DFT results

## Ti2Ir6B (P4/mmm)
HISS results
density of states within about 0.4 eV of the Fermi energy: 0.249 states/eV per atom

## orthorhombic Ga₆AlP₄As₃ (#44)
PBEsol+D3 results
theoretical largest energy gap near the Fermi level: 1.322 eV
theoretical energy gap between occupied and unoccupied states: 1.322 eV

## trigonal Ti₆CN (#163), neutral vacant Ti site, 48-atom cell
HSE06 hybrid DFT results
density of states within about 0.4 eV of the Fermi energy: 0.552 states/eV per atom

## orthorhombic ZnTiO₃ (#36)
r2SCAN meta-GGA results
remark: doubtful
CBM effective mass: 2.23 m0

## monoclinic Hf₂TiSe₄Te₂ (#12)
rVV10 results
heat of formation: -1.02 eV/atom

## In5AlAs6 (Pm), neutral As vacancy (site 3 of 6), 24-atom cell
r²SCAN+D3(BJ)-ATM results
remark: doubtful
net spin magnetisation per cell: 0.419 Bohr magnetons
maximum site-projected spin moment: 0.048 Bohr magnetons

## Sc6Sb5Te (C2/m), (010) surface, 18.5 Å film
GGA-PBEsol results
WF: 4.10 eV

## GdAg2 (I4/mmm)
r2SCAN meta-GGA results
density of states within about 0.4 eV of the Fermi energy: 0.433 states/eV per atom
spin polarization near the Fermi level: 4.54 %
maximum site-projected spin moment: 7.169 Bohr magnetons

## tetragonal PdAg₄Zn₅ (#123), (101) facet, 12.1 Å film
HSE06 hybrid DFT results
WF: 4.07 eV

## Ga4Al2N3As2P (R3)
GGA-PBEsol results
density of states within about 0.4 eV of the Fermi energy: 0.134 states/eV per atom
mixing enthalpy with respect to R3 Ga₄Al₂N₃P₃ and R3 Ga₄Al₂N₃As₃: 3.602 meV/atom

## Cs2KInCl6 (Fm-3m), (110) surface, 11.5 Å film
GGA-PBEsol results
γ_surf: 0.16 J/m2

## Zn8Se3Te5 (Cm), neutral Te vacancy (site 5 of 5), 32-atom cell
GGA-PBEsol results
theoretical largest energy gap near the Fermi level: 0.403 eV
theoretical energy gap between occupied and unoccupied states: 0.403 eV

## tetragonal PbSe₂ (#140), Mg substitutional on Pb, 1 in 8
GGA-PBEsol results
remark: doubtful
ΔE_sub: -0.97 eV

## rhombohedral ScCrS₃ (#148), neutral vacant Sc site, 30-atom cell, from the pure elements
HSE06 hybrid DFT results
ΔEf: 8.54 eV

## orthorhombic TiTa₂Mo (#71)
GGA-PBEsol results
incompressibility: 192 GPa

## trigonal Ba₂Ca₇ (#162), (101̄0) facet, 11.9 Å film
r2SCAN meta-GGA results
mean NN distance: 3.901 angstrom
vertical distance between the film's topmost and bottommost nuclei: 10.95 angstrom
min. internuclear distance: 3.787 angstrom

## orthorhombic Rh₅In₆ (#71)
GGA-PBEsol results
theoretical band gap: 0.00 eV

## rhombohedral Ti₄Ir₂Co (#166), neutral vacant Ti site (7-fold site), 28-atom cell
BEEF-vdW results
remark: doubtful
net spin magnetisation per cell: 0.251 Bohr magnetons

## trigonal SrCaAu₂Zn₂ (#164), (112̄0) facet, 9.0 Å film
r²SCAN+SOC results
density of states within about 0.2 eV of the Fermi energy: 0.515 states/eV per atom

## orthorhombic Hf₃RhCo₂ (#65)
r2SCAN meta-GGA results
lattice constant a: 4.491 angstrom
unit-cell edge length b: 13.39 angstrom
cell length c: 3.172 angstrom
theoretical density: 13.16 g cm⁻³
mean NN distance: 2.706 angstrom
min. internuclear distance: 2.689 angstrom

## orthorhombic V₁₂NiSi₃ (#47), neutral vacant Si site (site 2 of 2), 32-atom cell
HSE06 hybrid DFT results
density of states within about 0.4 eV of the Fermi energy: 0.760 states/eV per atom

## orthorhombic La₂Co₄SiGeN₂ (#38)
MACE-MPA-0 (machine-learned potential) results
Hill shear modulus: 60.88 GPa
VRH Young's modulus: 157.1 GPa
highest Gamma-point phonon wavenumber of the calculated cell: 582.3 cm⁻¹
mixing enthalpy with respect to Cmcm LaCo₂GeN and Cmcm LaCo₂SiN: 0.779 meV/atom
ν (Hill average): 0.290
vL (polycrystal): 5.188 km s⁻¹

## Zr4SeS (C2/m)
PET-OMAD-S (machine-learned potential) results
heat of formation: -1.05 eV/atom

## cubic Ti₂CoCu (#225), (110) facet, 4.2 Å film
GGA-PBEsol results
γ_surf: 1.80 J/m2

## tetragonal BaMg₃La₂ (#123), (101) facet, 11.4 Å film
BEEF-vdW results
density of states within about 0.2 eV of the Fermi energy: 1.317 states/eV per atom

## tetragonal Zr₂Ni₂Au (#127)
rMS-RPBEl results
density of states within about 0.4 eV of the Fermi energy: 0.681 states/eV per atom

## tetragonal RbCaCl₃ (#127), (100) facet, 3.7 Å film
HSE12 results
theoretical band gap: 5.94 eV

## trigonal Sr₅Sb₄O₁₅ (#164)
HSE06 hybrid DFT results
theoretical band gap: 1.22 eV

## Zr5GaCdIn (Ima2)
GGA-PBEsol results
theoretical band gap: 0.00 eV

## tetragonal Zr₃Pd₂Al (#123)
GGA-PBEsol results
incompressibility: 133 GPa

## Ti2RhNiSb2 (R3m), (11-20) surface, 4.2 Å film
r2SCAN meta-GGA results
conduction band minimum below the vacuum level: 4.17 eV

## monoclinic WMoS₄ (#8), sheet, 2 layers
rev-vdW-DF2 results
remark: doubtful
valence band maximum below the vacuum level: 5.64 eV